Calculated properties

Crystal, Method, Result
HfSe₂/MoTe₂ heterobilayer, HSE06 with r2SCAN's spin-orbit shift, computed band gap Eg of MoTe₂ 1.37 eV; computed band gap Eg of HfSe₂ 1.13 eV
"Pm3̄m LaPb₃(110) deposited on F4̄3m BAs(110), lattice match 3", r2SCAN+rVV10, closest atomic contact across the interface 2.72 Å; interface dipole potential -1.76 eV